DFT results

1. gallium rhodium ruthenium fluoride (Ga7Rh8RuF48) [R-3]: r²SCAN0 volume 11.6 Å³/atom
2. yttrium telluride (Y3Te4) [I4/mmm]: r²SCAN calculated band gap 0.00 eV